Calculated properties

formula & case & theory & remark & lasting energy change (of the relaxed slab holding the Cl and whatever left it, at rest, over the untouched slab and the free projectile) [eV] \\
\hline
(100)-oriented Si slab with a 2×1 reconstruction and every dimer atom singly terminated by Cl & one impact of a neutral 5 eV Cl atom, incident along the normal, aimed at a point 0.1 Å from the highest Si atom, on a line that passes 0.75 Å from Cl 1.9 Å above the top and 0.10 Å from Si at the top, slab at 0 K & RPBE on r2SCAN geometries & not checked against measurements; one trajectory, not a mean & -0.68 \\